Crystal & Case & Method & Remark & Solution energy relative to corundum and monoclinic ZrO$_2$ [eV per Al] & Vacuum-level step change ΔΔE_vac (doped minus undoped, dopant side minus opposite side) [eV] \\
\hline
a free-standing (111) film of 6 cation layers cut from monoclinic (P21/c) ZrO2 & bare, doped with 2 Al for Zr and 1 O vacancy per 49 Å² cell, dopants in the outermost cation layer & PBEsol on r²SCAN+rVV10 geometries & not checked against measurements & 0.684 & 0.25 \\